{"compound": "La4AgAuGa4", "space_group": "Cm", "method": "AM05", "N(E) within ~0.2 eV of E_F [states/eV per atom]": 0.813}
{"compound": "Fe2Rh5Pt", "space_group": "I4/mmm", "method": "TPSS", "N(E) within ~0.2 eV of E_F [states/eV per atom]": 0.860, "spin polarization near the Fermi level [%]": 13.10, "largest on-site spin moment [Bohr magnetons]": 3.106}
{"compound": "LiPtSn", "space_group": "F-43m", "method": "SCAN+rVV10", "N(E) within ~0.2 eV of E_F [states/eV per atom]": 0.432, "average band velocity magnitude at E_F [10⁵ m/s]": 8.917}
{"compound": "Nb5MoRu4", "space_group": "P4/mmm", "method": "HSE06", "N(E) within ~0.2 eV of E_F [states/eV per atom]": 0.591}
{"compound": "Zr2HfCu3", "space_group": "P4/mmm", "method": "r²SCAN+rVV10", "remark": "doubtful: the cells may be in different spin or electronic states, so their differences needn't come from the stated change", "N(E) within ~0.2 eV of E_F [states/eV per atom]": 1.367}
{"compound": "WNi4Pd2Zn", "space_group": "P-4m2", "method": "MGGAC", "N(E) within ~0.2 eV of E_F [states/eV per atom]": 0.316}
{"compound": "Co4NiPt4Cu", "space_group": "Cm", "system": "at 1.5 GPa", "method": "HSE06", "N(E) within ~0.2 eV of E_F [states/eV per atom]": 0.339, "spin polarization near the Fermi level [%]": -20.79, "largest on-site spin moment [Bohr magnetons]": 2.301}
{"compound": "rhombohedral phosphorus", "system": "-2% biaxial strain in the (0001) plane", "method": "HSE06+D3(BJ)", "N(E) within ~0.2 eV of E_F [states/eV per atom]": 0.141}